BeCdSn2P4 [I-4] / r2SCAN+rVV10 / V/N: 22.3 Å3/atom
ordered In0.25Ga0.25Al0.5N [Cm], Mg_Al center (site 1 of 2), doped with 25% magnesium / revTPSS / net spin magnetization integrated over the cell: 0.965 Bohr magnetons / maximum site-projected spin moment: 0.267 Bohr magnetons
MnPtTe2(10-10) surface [P-3m1], d_slab = 7.4 Å / DFT-PBE / work function Φ: 4.68 eV
W4Cr(0001) surface [R-3m], d_slab = 13.5 Å / PW91 / work function Φ: 4.20 eV
ordered SnS0.5Se0.5 [Pmc21], 2D slab, 1-layer / PBE0@PBE / theoretical smallest direct gap: 2.466 eV
ordered Ba0.5Sr0.5TiO3 [P4mm], N_O center (site 2 of 4), substitution level 1/24 / DFT-PBE / lattice parameter a: 3.973 Å / c-axis length: 8.152 Å / mean dopant–nearest-neighbour distance: 1.862 Å / change in cell volume per atom: 0.097 %
Cu3Al2, (001) film, about 10 Å thick ({103} on the underlying tetragonal axes), with Co for the outermost Al / DFT (LDA) / work function Φ: 4.90 eV
PtNi3Si4 [P4mm], Co substituting for Ni (site 2 of 3), 8.33% Co / SCAN / electronic density of states near the Fermi level (within about 0.4 eV): 0.234 states/eV per atom